* zircon (ZrSiO4), H_i-H_i pair, charge -1, spin 1/2, about C1 symmetry, nucleus: Zr with 8 O at 2.15 to 2.30 Å and 2 H at 2.29 to 2.46 Å, 3.63 Å from the atom with the most spin: PBEsol on HSE06 geometries (remark: this charge is never the stable one) local spin population from Voronoi analysis 0.174 electrons
* beta-silicon nitride, C_N-Vac_N pair, N sites with 3 Si ligands, mean bond length 1.74 Å, and 3 Si ligands, mean bond length 1.74 Å, net spin moment 1 μB when the charge is -1 and 0 μB when it is -2, metastable geometry at charge -1: r2SCAN (remark: the pair isn't bound at some charges; such energies were too low in their lab check) vertical optical emission energy, conduction band to defect, charge -1 before capture 1.04 eV, optical ionization energy (vertical) for electron detrapping from charge -2 2.89 eV, vertical emission energy for recombination of a valence band hole with the defect in charge state -2 2.10 eV, Franck-Condon photoionization energy for hole release from charge -1 3.94 eV
* a-In-Ga-O (cation ratio In:Ga = 1:2), Ga atom (bonded to 5 O at 1.89 to 2.04 Å), defect-free quenched configuration #3: HSE06 on r²SCAN geometries (remark: such values missed their lab check; a learned potential made the glass) NQCC C_Q for Ga-71 13.2 MHz
* 3C-silicon carbide (No. 216), Cr_C defect, charge state +2, 2 unpaired electrons, off-site Cr resembling a vacancy-interstitial pair: r2SCAN Cr off-centering distance d_off 1.50 Å
* reaction Ni(iPr-dad)2* → Ni(iPr-dad)* + iPr-dad* on Ni/Si-terminated NiSi(111) precovered with 1.3 N(CH3)2 per nm², 1.54 nm² cell, iPr-dad: 1,4-diisopropyl-1,4-diazabutadiene: r²SCAN+rVV10//rev-vdW-DF2 (remark: the same calculation in rev-vdW-DF2 missed its lab check on clean surfaces' barriers; the barrier may be too high, as the path starts above the reactants' lowest state; the clean surface's value is doubtful; DFT didn't follow the whole path) E_TS(covered) − E_TS(clean), both relative to the gas phase 0.45 eV
* one Ta atom on free-standing pristine monolayer MoS2 in the 1H phase, under 6% biaxial tension: rev-vdW-DF2 on r²SCAN+rVV10 geometries (remark: the same calculation in r2SCAN+rVV10 missed its lab check) binding energy at the most stable site, relative to the free atom (positive = bound) 6.45 eV
* p(2×2) asymmetric-dimer reconstruction of clean Ge(100), C atom (bonded to 3 C and Ru) of intact adsorbed Ru(EtCp)2, at a coverage of 0.78/nm²: r²SCAN ΔSCF on r²SCAN+rVV10 geometries (remark: not checked against measurements; partly dissociated, with a bond stretched by over 18%) initial-state part of the C 1s shift (relative to C bonded to 3 C and Ru in gaseous Ru(EtCp)2) 1.86 eV
* amorphous In-Ga oxide (In:Ga = 1:5), Ga atom (bonded to 5 O at 1.83 to 2.12 Å), defect-free, quenched sample 3: r2SCAN (remark: such values missed their lab check; a learned potential made the glass) NQCC C_Q for Ga-71 -23.5 MHz, asymmetry η_Q of the quadrupole coupling tensor 0.73
* amorphous SiO2 with 4.1 OH per nm², band of the O-H stretch of weakly hydrogen-bonded OH bonded to Si (one mode per cell) at the reacting site after the step O-H* + (O)2Hf(C5H5)(NMe2)* → (O)3Hf(C5H5)* + HNMe2 (earlier: HfCp(NMe2)3 binds at O-H and loses NMe2 as HNMe2, then the grafted group loses NMe2 as HNMe2 to another O-H), 1.5 nm² cell: PBEsol (remark: such values missed their lab check in r2SCAN+rVV10; one small patch, and a learned potential made the glass; the product may have lower forms) harmonic frequency ω 3676 1/cm
* bare monoclinic HfO2(001), surface Hf atom (bonded to 4 O, and to C of the adsorbate; 0.8 Å below the adsorbate-free surface's top heavy atom) beside intact adsorbed C2H4, coverage 0.95 per nm²: PBEsol ΔSCF on r²SCAN+rVV10 geometries (remark: its lab check passed, but had no case like this; the surface is metastable, as it has a lower form; a bond of the surface opens; less sure for a transition metal in a compound) Hf 4f7/2 core-level shift with respect to the substrate line -0.25 eV
* a 4-layer stack of H-MoTe2 in AbA CaC AcA CbC stacking, sites lettered from the bottom, anions in capitals: rev-vdW-DF2 (remark: not checked against measurements; sensitive to the choice of valence shells) binding energy per interface between layers 23.19 meV/Å²
* V_O defect in amorphous In-Ga-Zn oxide, In/Ga/Zn = 2/1/2, 161-atom model no. 1: DD-PBE0 (remark: a learned potential made the glass; not checked against measurements; corrected for the glass's own relaxation) long-range migration enthalpy E_m from the ground-state site, q = +2 1.63 eV
* reaction Ni(EtCp)2* → Ni(EtCp)* + (EtCp)* on Al/Ni-terminated NiAl(110) precovered with 7.3 CH3 per nm², supercell area of 1.64 nm²: rev-vdW-DF2 (remark: the barrier may be too high, as the path starts above the reactants' lowest state; a lower path, on which other bonds change too, may exist) d(Ni–C) at the transition state for the bond being cleaved 2.79 Å, transition-state imaginary-mode wavenumber with immobile slab atoms, sign dropped 57 1/cm, transition-state net Bader charge of the adsorbate -0.28 e, zero-point energy correction to the forward activation energy -0.05 eV
* Ir adatom on graphene, biaxial tensile strain ε = 3%, single-adatom limit: r²SCAN+rVV10 (remark: this method missed its lab check on barriers) ΔE_hop, easy direction 0.058 eV
* InAlP2 (No. 115), Pt_i defect: HSE06 (remark: a lower state may be missing; this method missed its lab check on levels) emission bandwidth at room temperature for electron capture by a center of charge +1 0.35 eV
* HF-induced Si–H bond breaking in the silicon model cluster SiH(SiH3)2–H in water, explicit solvation by 6 further H2O, 1 mol dm⁻³ etchant, by an associative mechanism: B3LYP-D4/C-PCM (remark: this method missed its lab check) G(top) − G(bottom) at 25 °C for the two points that set the ωB97M-V barrier 100.2 kJ mol⁻¹
* near-interface interstitial H atom in the pseudomorphic Al0.25Ga0.75As-on-GaAs(001) stack, interface 1, 5.7 Å into the GaAs, charge-dependent bonding: 1 As + 1 Ga (q = +1), 1 Ga (q = -1): r2SCAN (remark: one site in one model; its depth differs with its charge; the same calculation in HSE06 missed its lab check) effective correlation energy U for defect charge q = 0 -0.73 eV
* the reaction CH2CHCC* → CHCHCC* + H* on Si/Ti-terminated C54-TiSi2(131) (axes a < b < c): optB88-vdW//rev-vdW-DF2 (remark: the same calculation in rev-vdW-DF2 missed its lab check) activation energy from the adsorbed reactant 0.70 eV
* amorphous In-Ga-Zn oxide (In:Ga:Zn = 2:1:3), metal with a share of the trapped electrons at an O vacancy holding one H (charge -1; with two electrons trapped on metals): LAK on r²SCAN geometries (remark: such values missed their lab check; a learned potential made the glass; most sites may ionize in a larger cell; some sites aren't minima in HSE06; some sites include a lasting rearrangement of the glass; most sites are probably less stable than at charge +1) average absolute value of e²qQ/h (C_Q) for ⁶⁷Zn at 10 such sites occupied by zinc 22.4 MHz, smallest absolute ⁶⁷Zn quadrupole coupling constant C_Q among 10 sites occupied by Zn 13.0 MHz, largest absolute ⁶⁷Zn NQCC (C_Q) of 10 sites with Zn in that position 39.2 MHz, 1σ spread in the magnitude of C_Q(⁶⁷Zn) across 10 Zn sites 8.3 MHz
* gaseous IrClBr3, name: tribromochloroiridium: binary-encounter-Bethe (BEB) theory on G0W0 levels//ωB97X-D3(BJ) (remark: not checked against measurements; a ground state's spin is unsure) peak electron-impact TICS 22.3 Å², position of the maximum in the electron ionisation cross-section 65 eV
* HfZrO4 (Pc), F on O's site next to Y on Zr's site, polar orthorhombic phase, Hf and Zr in alternate (001) planes, charge -1, spin 1/2, on the O site with 1 Hf and 2 Zr at a mean 2.11 Å, about C1 symmetry, nucleus: Zr with 7 O at 2.07 to 2.22 Å, 3.33 Å from the atom with the most spin: PBEsol on HSE06 geometries (remark: hardly checked against measurements for such a metal; this charge is never the stable one; much of the isotropic part may be the PAW potential's error; the isotropic part is numerically unsure by about 3 MHz; the orbital term is left out, and may be large; the isotropic part lacks core polarization) isotropic component of the ⁹¹Zr hyperfine tensor 20.9 MHz
* reaction Ni(iPr-dad)2(g) + 10 CH3CH(CH3)OH(g) → Ni(s) + 10 CH3C(CH3)O(g) + 4 HCN(g) + 12 CH4(g), iPr-dad: 1,4-diisopropyl-1,4-diazabutadiene: optB88-vdW//rev-vdW-DF2 (remark: this method missed its lab check, putting depositions too far uphill) reaction energy (electronic) 3.89 eV, ΔG_rxn (200 °C, each gas at 1 bar) -9.61 eV, ΔG_rxn (300 °C, each gas at 1 bar) -12.04 eV, ΔG_rxn (400 °C, each gas at 1 bar) -14.46 eV
* α-alumina, C_O-Ca_Al pair, charge 0, spin 1/2, about C1 symmetry, nucleus: Al with 6 O at 1.84 to 2.02 Å, 2.56 Å from the atom with the most spin: PBEsol on HSE06 geometries (remark: this charge is never the stable one; the isotropic part lacks core polarization) isotropic hyperfine parameter a for ²⁷Al 22.9 MHz, b(²⁷Al) = (A_∥ − A_iso)/2 1.50 MHz
* SiH(SiH3)2-H + HO2⁻ reaction (aqueous Si-H oxidation, cluster model of Si), with 4 extra water molecules treated explicitly, 1 mol L⁻¹ etchant, oxidation via a multistep mechanism: ωB97M-V/SMD//B3LYP-D4 (remark: this method missed its lab check) ΔG‡ at 25 °C (maximum rise in G from the reactants or any prior minimum) 83.3 kJ mol⁻¹, per-bond log10 TST rate (rate in s⁻¹) for 1 M etchant at T = 25 °C -1.8, log_10 of the per-bond second-order Eyring rate constant (M⁻¹ s⁻¹) at 25 °C in the dilute limit -1.8